Calculated properties

nitrogen interstitial close to the amorphous SiO₂/amorphous InGaZnO₄ interface, 1.8 Å into the amorphous InGaZnO4 from interface 2, bonded to 1 Ga + 2 O at charge +3, bonded to 1 In + 1 O + 1 Si + 1 Zn at charge -1 | HSE06 (remark: one site in one model; this method missed its lab check) | 14N isotropic hyperfine interaction at the main spin-bearing atom, charge state 0 36.8 MHz
C interstitial near the 4H-SiC(112̄0)/nitrided SiO₂ interface, 2.3 Å into the 4H-SiC from interface 2, bonded to 1 C + 1 N + 1 Si at charge +2, bonded to 4 Si at charge -1 | HSE06 (remark: one site in one model; the defect moves or rebonds away from this site; this method missed its lab check) | 14N isotropic hyperfine interaction at the main spin-bearing atom, charge state +1 31.8 MHz
O vacancy with 2 of its neighboring O swapped for 2 N, near the a-HfO₂/a-SiO₂ interface, 1.2 Å into the amorphous HfO2 from interface 1 | HSE06 (remark: one site in one model; this method missed its lab check) | 14N isotropic hyperfine interaction at the main spin-bearing atom, charge state +1 22.5 MHz
V_Ga near the interface of SiO₂ on polar GaN surfaces, 3.3 Å into the GaN from interface 1, the Ga face, (0001), of GaN against SiO2, at a site bonded to 4 N | HSE06 (remark: one site in one model; this method missed its lab check) | 14N isotropic hyperfine interaction at the main spin-bearing atom, charge state -2 37.7 MHz
a Ga vacancy with added 2 H near the interface of Al2O3 on GaN(0001), 0.8 Å into the GaN from interface 1, the Ga face, (0001), of GaN against Al2O3 | HSE06 (remark: one site in one model; this method missed its lab check) | 14N isotropic hyperfine interaction at the main spin-bearing atom, charge state +4 22.8 MHz
N_O-H complex near the a-Al₂O₃/a-InGa₃Zn₂O₈ interface, 2.5 Å into the amorphous InGa3Zn2O8 from interface 1 | HSE06 (remark: one site in one model; the passivant doesn't stay bonded at the defect; this method missed its lab check) | 14N isotropic hyperfine interaction at the main spin-bearing atom, charge state +4 30.0 MHz